Within r²SCAN, Ta2 Zr1 (No. 194) is found to have a worst-axis ρ0λ of 14.1 ×10⁻¹⁶ Ω m².